Calculated properties

Compound, Symmetry, System, Theory, Result
ZrCu2, Cmcm, -, r2SCAN, lowest zone-center optical phonon frequency (negative if imaginary) 65.53 1/cm
FeIr4, R-3m, -, PBEsol, lowest zone-center optical phonon frequency (negative if imaginary) 69.03 1/cm
GaAl4BN6, Cm, -, r2SCAN, lowest zone-center optical phonon frequency (negative if imaginary) -270.4 1/cm; average high-frequency dielectric constant 4.561; long-wavelength index of refraction (isotropic average) 2.136
SrZnC2O6, R-3, -, HSE06, lowest zone-center optical phonon frequency (negative if imaginary) 92.33 1/cm
ScCu4In, F-43m, +2.4% uniaxial strain along [001], HSE06, lowest zone-center optical phonon frequency (negative if imaginary) 98.11 1/cm
Cd7Se3Te4, R3m, -, PBEsol, lowest zone-center optical phonon frequency (negative if imaginary) 16.81 1/cm
WC-type tantalum mononitride, -, under biaxial strain of +1.5% in the (10-10) plane, r2SCAN, lowest zone-center optical phonon frequency (negative if imaginary) 494.6 1/cm
A15 Ta3Au, Pm-3n, +1% uniaxial strain along [001], HSE12s, lowest zone-center optical phonon frequency (negative if imaginary) 76.00 1/cm